First-principles data

compound; symmetry; case; functional; remark; result
amorphous In-Ga-Zn oxide (In:Ga:Zn = 2:3:1); -; "O atom (bonded to 1 In, 1 Ga and 2 Zn; 2.81 Å from the defect) at interstitial H (charge -1; as a hydroxyl; nearest metals Ga at 2.3 Å, In at 2.7 Å, In at 2.8 Å, In at 3.1 Å and Ga at 3.2 Å)"; HSE06 on r2SCAN geometries; "such values missed their lab check; a learned potential made the glass; it may ionize in a larger cell; metals trap two of the electrons, and in HSE06 such forms are almost never as stable as charge +1"; ¹⁷O quadrupolar coupling constant C_Q 2.48 MHz
Ir(CH2CHCHCH2) adsorbed on Ir(100); -; -; rev-vdW-DF2; this method missed its lab check; E_f [reference phases: Ir(s), CH4(g), H2(g)] 2.60 eV
zinc-blende GaAs; F-43m; Ag on Ga's site, in its lowest form at each charge; r2SCAN; -; "lowest eigenvalue of the elastic dipole tensor in charge state 0 (positive for lattice expansion) 0.8 eV; middle principal value of the elastic dipole tensor P_ij at q = 0 (positive = expands the crystal) 0.8 eV; P_1 in the 0 charge state (elastic dipole principal values ordered P_1 ≥ P_2 ≥ P_3, positive for dilatation of the crystal) 5.4 eV"
gaseous As(O)H; -; name: hydridooxoarsenic; G0W0@ωB97X-D3(BJ)//ωB97X-D3(BJ); not checked against measurements; vertical ionization energy from occupied level 6 (counted from the HOMO, degenerate levels as one) 29.5 eV
α-cristobalite SiO2(101) with 4.9 single silanols per nm², after adding 2.5 HF per nm²; -; one impact of a neutral 50 eV Ar atom, incidence: normal, impact parameters: 1.30 Å (O, 1.1 Å deep) and 0.26 Å (Si, 2.1 Å deep), slab temperature: 0 K, depth origin: topmost host atom, positive downward; r2SCAN molecular dynamics; one trajectory, not a mean; "r(projectile–nearest atom) at t = 0.8 fs 3.35 Å; r(projectile–nearest atom) at t = 5 fs 2.93 Å; r(projectile–nearest atom) at t = 9.2 fs 2.61 Å; r(projectile–nearest atom) at t = 13.4 fs 2.45 Å; r(projectile–nearest atom) at t = 17.6 fs 2.37 Å; r(projectile–nearest atom) at t = 21.8 fs 1.89 Å"
an interstitial N2 molecule in amorphous In-Ga-Zn oxide (In:Ga:Zn = 2:2:1); -; mean over sites beside voids; r2SCAN + transition-state theory; "a learned potential made the glass; not checked against measurements; a lower hop is often missed; one hop doesn't show how mobile it is"; "log10 rate of the lowest-barrier N2 diffusion hop, in s⁻¹, charge state 0, T = 100 °C -3.7; log10 rate of the lowest-barrier N2 diffusion hop, in s⁻¹, charge state 0, T = 250 °C 0.9; log10 rate of the lowest-barrier N2 diffusion hop, in s⁻¹, charge state 0, T = 400 °C 3.5"
layered hexagonal (held flat) GaN with Mg on 6.25% of the cation sites and W on 2.08% of the cation sites; -; stress-free, one quasi-random Ga44Mg3WN48 cell; r2SCAN+rVV10; the same calculation in HSE06 missed its lab check; theoretical E_g (counting any defect levels) 1.65 eV
AlI4 adsorbed on Al/Cu-terminated η2-CuAl(001) (axes b < c < a); -; -; rev-vdW-DF2; some starts fell apart, so it may be short-lived; "Bader charge on the adsorbate (net) -1.33 e; ΔΦ upon adsorption (1 adsorbate per 1.23 nm²) 0.54 eV; highest unscaled harmonic adsorbate frequency ω_max 275 1/cm"
m-HfO2; -; pair made of Ti at the Hf position and Sr at the Hf position, charge -1, spin 1/2, about C1 symmetry, nucleus: Hf with 7 O at 2.02 to 2.30 Å, 2.13 Å from the atom with the most spin; HSE06; this charge is never the stable one; "spin density integrated over the atom's Voronoi cell -0.002 electrons; d-orbital spin population in the atom's PAW sphere -0.003 electrons"
a-InGaZnO (In:Ga:Zn = 1:4:1); -; "H atom (neighbours Ga at 1.67 Å (which has 3 O), Ga at 2.16 Å (3 O); nearest O at 2.35 and 2.43 Å) at an O vacancy with one H 2.2 Å away (charge 0; as H on metal; the missing O was bonded to 3 Ga; the metals nearest to the vacant site are Ga at 1.6 Å, Ga at 1.7 Å, Ga at 2.4 Å, Ga at 3.7 Å and Ga at 3.7 Å)"; HSE06 on r2SCAN geometries; "not checked against measurements; a learned potential made the glass; this form is never the stable one in HSE06"; "one-third of the trace of the ¹H hyperfine tensor 592 MHz; ¹H hyperfine interaction along the principal axis of weakest coupling 587 MHz; ¹H A-tensor principal value (middle by absolute value) 590 MHz; ¹H hyperfine interaction along the principal axis of strongest coupling 599 MHz"
Al7BN8; Cm; Ar interstitial, alloy with ordered site occupancies; r2SCAN with HSE06 band edges; "the carriers may be the host's own; a lower state may be missing"; lowest value of q among the stable charge states -2 e
zircon (ZrSiO4); -; Cl interstitial; DD-RSH-CAM; "a lower state may be missing; this method missed its lab check"; "trap level E_t − E_v (-/0) 3.74 eV; trap depth E_c − E_t (-/0) 4.25 eV"
MoF3* → MoF2* + F* on the Si-terminated (10-11) surface of hexagonal MoSi2; -; -; harmonic transition-state theory on optB88-vdW//rev-vdW-DF2; "the same calculation in rev-vdW-DF2 missed its lab check on barriers; the saddle has no imaginary mode on a rigid slab; the path may not begin at the reactant's pose"; log10 of the reverse rate constant in s⁻¹ at 300 °C, per site at unit coverages 7.7
ScAl; Pm-3m; Ge migration by the vacancy mechanism, starting from Ge on Sc's site and a vacancy of Sc, whose lowest pair has Ge moved to Al's site, rich limits set by the pure elements or spontaneous vacancies, ignoring other compounds; r2SCAN; "this method missed its lab check; an upper bound; diffusion in real samples may be far faster"; "activation energy of diffusion with equilibrium vacancies, Sc-rich 1.96 eV; activation energy of diffusion with equilibrium vacancies, Al-rich 0.97 eV"
wurtzite Al0.67Sc0.33N(0001) capacitor with short-circuited Mo(110) electrodes; -; 8 cation planes thick, ordered alloy with zigzag chains of the rarer cation, bcc Mo strained to fit the film, abrupt single-domain model, with Al in place of all the outermost cations at its top interface, at the bottom electrode; PBEsol on r2SCAN+rVV10 geometries; "the same calculation in r2SCAN+rVV10 missed its lab check; includes any change in the interface's bonding"; change in electron barrier height on polarisation reversal (pointing away from the electrode minus towards it) -0.49 eV
an O vacancy in amorphous In-Ga-Zn oxide (In:Ga:Zn = 3:2:1); -; mean over 4 sites with 4 In around the O site, Fermi level at the conduction band minimum, against ½O2; HSE06; "a learned potential made the glass; not checked against measurements"; E_f (q = +2) 2.96 eV
BiAlO3 crystallized in a perovskite lattice; -; fully relaxed, space group R3c, pseudocubic a ≤ b ≤ c, single-domain response at constant strain, 0 K; PBEsol; "not checked against measurements; the cell is polar, so this may be a frozen ferroelectric's response"; "dielectric constant along b between fields of ±1 MV/cm 54.5; field-induced polarization at 1 MV/cm along the b axis, for the stiffer field polarity 4.36 μC/cm2; dielectric energy density at 1 MV/cm applied in the less easily polarised sense of the b axis 2.12 J/cm³; b-axis polarization induced by a 1 MV/cm field of the softer polarity 5.11 μC/cm2; b-axis energy storage density (ESD) at 1 MV/cm in the softer sense 2.65 J/cm³"
bare hexagonal La2O3(0001); -; ordered monolayer of the carboxylic acid C9H18O2 (R-COOH → RCOO* + H*, R = octyl, H* on a surface anion), 3.74 molecules per nm², 2 per cell; BEEF-vdW on rev-vdW-DF2 geometries; "this kind of calculation missed its lab check; such changes were mostly too negative; includes a rearrangement of the surface"; work function change upon coating (vacuum level shift, no band bending) -0.84 eV
rearranged NH2- and NH-terminated amorphous Si3N4 surface at an adsorbed HF coverage of 5.2 nm⁻²; -; cell area 1.16 nm²; r2SCAN+rVV10; "a rebuilt layer, which a real surface needn't reach; one patch of a glass that a learned potential made; the starting surface has a lower form"; "mean Bader charge of lifted surface N bonded to 1 H from the added atoms, before modification -2.40 e; mean Bader charge after the modification, lifted surface N bonded to 1 H of the added atoms -1.62 e; N–Si bond length before modification, averaged over the intact back bonds of raised surface N bonded to 1 added H 1.728 Å; average length of the remaining back bonds to Si on the modified surface, for lifted surface N binding 1 added H 1.704 Å"
bare W(110); -; "Br atom (bonded to 3 W of the surface; one of 2 alike) of reacted Br2 (split into 2 × Br (on W)), coverage 0.88 per nm²"; r2SCAN+rVV10; other products may be lower; "shortest adsorbate–surface Br–W distance 2.64 Å; longest Br–W(surf) bond length 2.72 Å; height above the topmost non-hydrogen atom of the adsorbate-free surface 2.1 Å"
4H-SiC; P63mc; pair made of Sc at the Si position and B at the Si position, 4H polytype, charge -1, spin 1/2, on the hexagonal site of Si and the quasi-cubic site of Si, about Cs symmetry, nucleus: C with 1 B at 1.74 Å and 3 Si at 1.89 Å, 2.71 Å from the atom with the most spin, mean of 2 alike; PBEsol on HSE06 geometries; -; "isotropic ¹³C hyperfine coupling constant 13.0 MHz; dipolar ¹³C hyperfine coupling constant T (A∥ = a_iso + 2T) 3.25 MHz; spin density integrated over the atom's Voronoi cell 0.030 electrons"
non-crystalline InGaZnO4 formed by cooling at 270 kelvin per picosecond; -; O atom (of those within 4 Å) whose 1s level changes most at an O vacancy (charge +2); r2SCAN with a full core hole; "such values missed their lab check; a learned potential made the glass; some sites aren't minima in HSE06; some sites include a lasting rearrangement of the glass"; "change in centroid energy of an atom's O K-edge absorption on introducing the defect, average of 34 sites -0.01 eV; change in centroid energy of an atom's O K-edge absorption on introducing the defect, lowest of 34 sites -0.90 eV; shift in the center of gravity of the O K-edge absorption spectrum relative to the same atom in the defect-free structure, highest value among 34 sites 0.60 eV; SD (1σ) of the shift in O K-edge XANES centroid energy over 34 sites 0.32 eV; 4-site average of the K-edge NEXAFS centroid shift for O bonded to 2 In and 1 Ga, with respect to the same atom in the defect-free cell -0.08 eV; 3-site average of the K-edge NEXAFS centroid shift for O bonded to 2 In and 2 Zn, with respect to the same atom in the defect-free cell 0.09 eV"
InAl3As4; P-43m; Nb at the In position, alloy with ordered site occupancies; HSE06; -; "ZPL of the conduction-band-to-defect transition (initial charge state +1) 1.54 eV; relaxation energy for electron capture in charge state +1 0.15 eV; mean energy of the phonons coupled to electron capture by a center of charge +1 34 meV; lower bound on the Huang–Rhys factor S for electron capture in charge state +1 4.3; classical NMP barrier (e⁻ capture, initial charge state +1) 3.31 eV; luminescence peak if a centre of charge +1 captures an electron radiatively 1.39 eV"
gas-phase ligand exchange between InF3 and Al(N(CH3)2)3 to form In(N(CH3)2)F2 and Al(N(CH3)2)2F; -; -; ωB97X-D3(BJ); -; "d(In–N) of the new bond in the first product 1.97 Å; first-product Mayer bond order for the newly created In–N bond 1.12; Hirshfeld partial charge on the In atom of the first product 0.83 e; length of the newly formed Al–F bond in the second product 1.66 Å; MBO(Al–F) for the new bond in the second product 1.05; Hirshfeld partial charge q(Al) in the second product 0.64 e"
GaN(10-10) with one OH on each surface Ga atom and one H on each surface N atom; -; "surface Ga atom (bonded to 3 N, and to Cl of the adsorbate; 1.7 Å below the adsorbate-free surface's top heavy atom) beside reacted SiMe3Cl (split into C3H10OSi (with OH from the slab, with no bond to the surface) and Cl (on Ga)), adsorbed at a surface density of 1.01 × 10¹⁴ per cm²"; r2SCAN on r2SCAN+rVV10 geometries; other products may be lower; "Ga Bader charge (ground state) 1.62 e; final-state partial charge on Ga from Bader analysis, including the charge of the core hole 1.94 e"
wurtzite AlN; P63mc; Sc on Al's site next to Si on Al's site, charge -1; r2SCAN; such values missed their lab check; "initial-state N 1s core-level shift ΔE_B with respect to the perfect crystal for the atom at 1.5 Å from the defect centre -0.65 eV; initial-state N 1s core-level binding energy shift relative to the defect-free crystal for an atom 2.5 Å from the defect center (4th highest value among 4 inequivalent site types at that distance) -1.10 eV; N 1s E_B(defective) − E_B(pristine), initial state only, single atom, 3rd highest value of 4 kinds of site at 2.5 Å from the defect centre -0.75 eV; initial-state N 1s core-level binding energy shift relative to the pristine crystal for an atom 2.5 Å from the defect center (2nd highest value among 4 inequivalent site types at that distance) -0.32 eV; initial-state N 1s BE shift vs. pristine bulk (one atom at 2.5 Å from the defect center, highest-valued of 4 distinct environments there) -0.01 eV; initial-state N 1s core-level shift ΔE_B with respect to the perfect crystal for the atom at 3.3 Å from the defect centre -0.93 eV"
Si3N4/GaN structure with polar interfaces; -; "N atom (bonded to 2 Si at 1.72 Å and 1 Ga at 1.90 Å; 2.8 Å from the defect's centre; 1.2 Å into the amorphous Si3N4 from the interface at the Ga face (0001) of GaN) at an N dangling bond (backed by two Si and one Ga) (charge 0; spin moment 1 μB; 1.3 Å into the amorphous Si3N4 from the interface at the Ga face (0001) of GaN) in a stack"; HSE06 ΔSCF; "atoms' shifts narrowly missed their lab check; one small model of the interface; the mean of any spin-split line; the carrier is trapped on other atoms nearby"; ΔBE (N 1s, same atom, with defect minus without) -0.01 eV
first activated complex formed as H3PO4 splits the silicon–oxygen bond of SiF3-OSiH3 (a cluster mimicking SiO2) in aqueous solution; -; "1 further explicit water, etchant at 1 mol/L, associative path; at this point: Si-O forms"; ωB97M-V/SMD//B3LYP-D4; -; "Wiberg bond order between the central Si and the leaving O 0.77; IAO charge on the central Si atom 2.07 e; IAO atomic charge on the departing O atom -1.02 e; Wiberg index of the developing Si···O bond 0.22"
the gas-phase dissociation Mg(OH)(dmap) → Mg(OH) + dmap; -; dmap: 1-dimethylamino-2-propoxo; ωB97M-V//ωB97X-D3(BJ); not checked against measurements; bond dissociation energy D_0 4.91 eV
MgAl2O4; Fd-3m; cleavage on the (111) plane, spinel structure, a corrugated cut whose sides interlock by 0.65 Å, with Mg outermost on one side and O on the other; HSE06 on r2SCAN geometries; "not checked against measurements; may depend on the slab's thickness"; work of cleavage into two relaxed (1×1) surfaces 5.37 J m-2
Ge; Fd-3m; substitutional Bi on the Ge site at a perfect screw dislocation, Burgers vector 1/2⟨110⟩, line along ⟨110⟩, core structure: glide set, reconstructed with a double period, one defect per 16.1 Å of line; r2SCAN; -; "distance between Bi and its closest neighboring atom at the core, charge 0 2.66 Å; Löwdin charge on Bi at the dislocation core in charge state 0 0.29 e; m_Hirshfeld(Bi) at the dislocation core, q = 0 0.04 μ_B; core-centre distance of the minimum-energy site, charge 0 3.9 Å; excess Voronoi volume, in the undecorated dislocation core, of the lowest-energy site for defect charge 0 2.8 %"
c-BN; -; Fe interstitial, charge state +1, 1 unpaired electron, free-carrier scattering neglected; r2SCAN + T-matrix and Boltzmann transport; "this method missed its lab check on dopants that give free carriers; the defect's scattering is probably a little low; leaves out scattering by the defect's spin or reorientation; rough, as it's largely extrapolated to long waves; rough, as an atom is too loosely held to be harmonic"; k_L (300 K, defect conc. 1e21 cm⁻³) 26.1 W/(m·K)